First-principles data

According to r2SCAN, La5Ru2Bi in I4/mcm has a Bi 6s orbital occupancy per atom of 1.6, an occupied Bi 6s band centre relative to E$_{F}$ of -10.93 eV, a Bi 6p orbital occupancy per atom of 3.7 and an occupied Bi 6p band centre relative to E$_{F}$ of -2.49 eV.
According to r2SCAN, Zn$_{4}$Cu$_{5}$V in P4/mmm, No. 123 has a V 3d orbital occupancy per atom of 4.0, an occupied V 3d band centre relative to E$_{F}$ of -1.54 eV, a Cu 3d orbital occupancy per atom of 9.8, an occupied Cu 3d band centre relative to E$_{F}$ of -3.40 eV, a Zn 3d orbital occupancy per atom of 10 and an occupied Zn 3d band centre relative to E$_{F}$ of -7.76 eV.
At the r2SCAN level, Ir$_{3}$LaSi$_{2}$ in P6/mmm, No. 191 shows a Si 3p orbital occupancy per atom of 2.7 and an occupied Si 3p band centre relative to E$_{F}$ of -4.76 eV.
At the r2SCAN+rVV10 level, C$_{8}$H$_{11}$Cl$_{2}$CuN$_{2}$ in P-1, No. 2 shows a C 2p orbital occupancy per atom of 2.8, a DOS-weighted average of E − E$_{VBM}$ over occupied C 2p states of -5.86 eV, a Cl 3p orbital occupancy per atom of 5.7 and a DOS-weighted average of E − E$_{VBM}$ over occupied Cl 3p states of -2.44 eV.